Simulation summary

Formula  Symmetry  System  Method  Remark  Formation energy from the elements [eV per atom]  experimental value
Cd2AsCl  P3m1, trigonal  -  SevenNet-0 (machine-learned potential)  -  -0.45  -
Ge7Si3  Imm2, orthorhombic  -  DFT-PBE  doubtful: it includes the strain energy of another functional's geometry  0.02  -
cubic perovskite cesium cadmium fluoride  -  -  DFT-PBEsol  -  -2.46  -
CoAu5Cu4 intermetallic  Imma, orthorhombic  -  DFT-PBE  -  0.04  -
Al4SeS3  P-3m1  P-3m1 order with 0% unlike pairs  PET-OMat-S+D3(BJ) (machine-learned potential)  -  -0.84  -
Cs3RbLi2In2F12  R3m  -  DFT-PBEsol  -  -2.77  -
MnSnNBi  P3m1  -  RPBE  not the ground state; doubtful: it includes the strain energy of another functional's geometry  0.35  -
cesium silver yttrium chloride Cs2AgYCl6  Fm-3m, cubic  -  PET-OMat-S (machine-learned potential)  -  -2.04  -
HoMn2Fe4Cd6  Immm  -  DFT-PBE  -  0.17  -
Th2Ga intermetallic  I4/mcm, tetragonal  -  DFT-r2SCAN  -  -0.42  -
CuIn4 intermetallic  I4/mmm, tetragonal  -  PET-OMAD-S (machine-learned potential)  -  0.06  -
Pb3SSe2  I4/mmm, tetragonal  -  MS2  doubtful: it includes the strain energy of another functional's geometry  -0.51  -
GaY2N3  P3m1  -  DFT-PBE  -  -1.02  -
BaSrPb2O6  P4/mmm  -  SCAN  doubtful: it includes the strain energy of another functional's geometry  -1.86  -
paraelectric lithium niobate  -  -  DFT-PBE  doubtful: it includes the strain energy of another functional's geometry  -2.52  LiNbO3 (hexagonal, R3c): formation enthalpy -1365.2 kJ/mol (298 K)
palladium gold copper silicide Pd2Au3Cu2Si3  P2/m, monoclinic  -  DFT-PBEsol  -  -0.17  -
lithium thiogallate  R3m, rhombohedral  -  DFT-PBEsol  -  -0.92  -
tin germanide SnGe  C2/m, monoclinic  -  PET-OMat-S (machine-learned potential)  -  0.14  -
CuPt-ordered Ga2SbAs  -  -  LAK  doubtful: it includes the strain energy of another functional's geometry  -0.35  -
strontium calcium titanium oxide SrCaTi2O6  Imm2, orthorhombic  -  SevenNet-l3i5 (machine-learned potential)  -  -3.13  -
cubic perovskite yttrium orthoaluminate  -  -  MACE-MPA-0 (machine-learned potential)  -  -3.34  YAlO3 (perovskite, Pnma): formation enthalpy -1813.4 kJ/mol (298 K)
Ni2In-type rubidium sulfide  -  -  PET-OMAD-S (machine-learned potential)  -  -0.97  Rb2S (Fm-3m): formation enthalpy -348.3 kJ/mol (298 K)
MoCrC2S2  P2/m, monoclinic  -  DFT-PBEsol  -  0.46  -
copper indium tin oxide CuInSn2O6  Pmm2, orthorhombic  -  MACE-MPA-0 (machine-learned potential)  -  -1.31  -